{"formula": "Ge-H cleavage, Ge(SiH3)3-H cluster for SiGe, F⁻ with NH4⁺, aqueous", "case": "3 further explicit waters, etchant at 1 mol/L, its parts already together, direct path with no adduct", "xc": "ωB97M-V/SMD//B3LYP-D4", "remark": "this method missed its lab check", "electronic complexation energy (reactant complex minus separated reactants) [kJ/mol]": -25.8, "electronic energy of the transition state relative to the separated reactants (Ge-F forms, Ge-H breaks and H transfer) [kJ/mol]": 108.7, "electronic energy of the post-reactive complex measured from the reactants at infinite separation [kJ/mol]": 20.3}
{"formula": "hydrolytic cleavage of the cadmium–tellurium bond of the CdTe model compound Cd(OH)(H2O)2-TeH by H3O⁺ in aqueous acid", "case": "3 further explicit waters, etchant at 1 mol/L, hydrolysis", "xc": "ωB97M-V/SMD//B3LYP-D4", "remark": "this method missed its lab check; a structure keeps a stray imaginary mode; includes the metal's uptake of water; the metal may hold too few waters", "electronic complexation energy (reactant complex minus separated reactants) [kJ/mol]": -138.2, "electronic energy of the transition state relative to the separated reactants (Cd-O forms and Cd-Te breaks) [kJ/mol]": -73.6, "electronic energy of the post-reactive complex measured from the reactants at infinite separation [kJ/mol]": -80.3}